Computed values

AlPS [Pnma] by r2SCAN -> magnetic moment 0.00 Bohr magnetons per atom
MgSn2F6 [P-1] by r2SCAN -> magnetic moment 0.00 Bohr magnetons per atom
GeSi2O6 [I2_12_12_1] by PBE -> magnetic moment 0.00 Bohr magnetons per atom
TlPtO3 [C2/m] by rev-vdW-DF2 -> magnetic moment 0.00 Bohr magnetons per atom
LuInTe2 [R-3m] by r²SCAN+rVV10 -> magnetic moment 0.00 Bohr magnetons per atom
BeTi2O4 [Fd-3m] by PBE -> magnetic moment 0.00 Bohr magnetons per atom
InNbO3 [R3] by r2SCAN -> magnetic moment 0.00 Bohr magnetons per atom
Be(BF4)F [P2_12_12_1] by r2SCAN -> magnetic moment 0.00 Bohr magnetons per atom
LaC6 [P6/mmm] by r2SCAN -> magnetic moment 0.00 Bohr magnetons per atom
Eu3Ga2As4 [C2/c] by PBE -> magnetic moment 2.33 Bohr magnetons per atom
manganese germanium diphosphide [I-42d] by HSE06+D3 -> magnetic moment 0.00 Bohr magnetons per atom
CsCdBS3 [Aem2] by r2SCAN -> magnetic moment 0.00 Bohr magnetons per atom
K4PtSe5 [Pmm2] by r²SCAN+rVV10 -> magnetic moment 0.00 Bohr magnetons per atom
Ca8Zr7TiF48 [Fm-3m] by PBE0 -> magnetic moment 0.00 Bohr magnetons per atom
PaSe2Br [P2_1/m] by optB86b-vdW -> magnetic moment 0.00 Bohr magnetons per atom
caesium oxide [Pnnm] by r2SCAN -> magnetic moment 0.00 Bohr magnetons per atom
KH4F5 [I-42m] by PBE -> magnetic moment 0.00 Bohr magnetons per atom
D022-TiGa3 by r2SCAN -> magnetic moment 0.00 Bohr magnetons per atom
YbCrB4 [Cmmm] by r2SCAN (remark: the magnetic order is undecided) -> magnetic moment 0.00 Bohr magnetons per atom
LaYbAs [I4/mmm] by r²SCAN+rVV10 -> magnetic moment 0.00 Bohr magnetons per atom
CsTe2O6 [R-3m] by PBE -> magnetic moment 0.00 Bohr magnetons per atom
YCoC [P4_2/mmc] by r2SCAN -> magnetic moment 0.00 Bohr magnetons per atom
La(CN2)F [P2_1/m] by r²SCAN+rVV10 -> magnetic moment 0.00 Bohr magnetons per atom
Ni2MnF6 [P-42_1m] by r²SCAN+U -> magnetic moment 0.00 Bohr magnetons per atom